Simulation summary

MoYRa2O6 [Fm-3m] was studied in PBEsol, where its formation energy equals -2.84 eV/atom.